DFT results

Formula & Space group & Functional & Result \\
\hline
CuLaSi & P6₃/mmc & DFT-r2SCAN & interband ε2 (0.5 eV) 12; interband ε2 (0.75 eV) 28; interband ε2 (1 eV) 33; interband ε2 (1.25 eV) 28; interband ε2 (1.5 eV) 18; interband ε2 (2 eV) 13 \\
Zn₃AgY & Cmcm & DFT-r2SCAN & interband ε2 (0.5 eV) 84; interband ε2 (0.75 eV) 54; interband ε2 (1 eV) 42; interband ε2 (1.25 eV) 30; interband ε2 (1.5 eV) 20; interband ε2 (2 eV) 8.3 \\
Pd₅Ba & P6/mmm & DFT-r2SCAN & interband ε2 (3 eV) 11; interband ε2 (5 eV) 5.9 \\
BaIrGe & P213 & DFT-r2SCAN & interband ε2 (0.5 eV) 50; interband ε2 (0.75 eV) 18; interband ε2 (1 eV) 9.5; interband ε2 (1.25 eV) 8.0; interband ε2 (1.5 eV) 11; interband ε2 (2 eV) 16 \\
In₃Nb₁₂Si & Pmmm & DFT-r2SCAN & interband ε2 (3 eV) 21; interband ε2 (5 eV) 10 \\
La2PdAl3 & P63/mmc & DFT-r2SCAN & interband ε2 (0.5 eV) 67; interband ε2 (0.75 eV) 50; interband ε2 (1 eV) 39; interband ε2 (1.25 eV) 35; interband ε2 (1.5 eV) 27; interband ε2 (2 eV) 25 \\
Pd₃RhSr₂As₄ & P4̄m2 & DFT-r2SCAN & interband ε2 (3 eV) 5.7; interband ε2 (5 eV) 6.8 \\
MgPd15In4 & P4/mmm & DFT-r2SCAN & interband ε2 (3 eV) 9.7; interband ε2 (5 eV) 5.0 \\